Simulation summary

LaCoH₃ in Cmcm, orthorhombic by DFT-PBEsol → net magnetic moment μ 0.0 μB/atom
K₂VBr₄ in Pbam, orthorhombic by DFT-PBE → net magnetic moment μ 0.0 μB/atom
Tl₅ScO₄ in P2/c, monoclinic by r²SCAN+rVV10 → net magnetic moment μ 0.0 μB/atom
BaMgTeSe in P6₃mc, hexagonal by HSEsol → net magnetic moment μ 0.0 μB/atom
tungsten difluoride dioxide in P2₁2₁2₁, orthorhombic by r²SCAN+rVV10 → net magnetic moment μ 0.0 μB/atom
SbXeF₉ in P1, triclinic by r²SCAN+D4 → net magnetic moment μ 0.0 μB/atom
barium nickel vanadate in R-3, rhombohedral by DFT-PBEsol → net magnetic moment μ 0.0 μB/atom
Fe₉Co₁₇Si₆ in Fm-3m, cubic by DFT-r2SCAN → net magnetic moment μ 1.7 μB/atom